## BaSr, (10-10) film, about 11 Å thick, with Cs for the outermost Ba
DFT-PBEsol results
WF: 2.21 eV

## GdO2 (C2/m), (010) surface, 3.9 Å film
LDA+U+SOC results
net magnetization: 2.32 μB per atom